* NdNi2P2 (I4/mmm): PBEsol (remark: doubtful) average DOS within approximately ±0.4 eV of the Fermi level 1.462 states/eV per atom
* AuAsTe (C2/m), (001) surface, 6.6 Å film: PET-OMat-S (machine-learned potential) surface formation energy 0.0 J/m^2
* In4AlGa3N2As6 (Cm): PBEsol V/N 22 Å^3/atom
* Hf2FeIr (P4/mmm), neutral iron-on-iridium antisite (Fe_Ir), 32-atom simulation cell, with respect to the elemental phases: LDA (remark: doubtful: it includes the strain energy of another functional's geometry) defect formation enthalpy ΔH_f 1.3 eV